Cs2MgSnTe4 [I-42m, tetragonal], (100)-oriented surface, 9.0 Å thick film by PBEsol+D3(BJ) => calculated band gap 1.6 eV
ordered LaGa0.8Al0.2 [P4/mmm, tetragonal], (110)-oriented surface, 10.5 Å thick film by PBEsol => calculated band gap 0.0 eV
MoRh4 [I4/m, tetragonal], (110)-oriented surface, 8.5 Å thick film by HSE06 => calculated band gap 0.0 eV
V2MoSi [Ama2, orthorhombic], (110)-oriented surface, 5.8 Å thick film by r2SCAN => calculated band gap 0.0 eV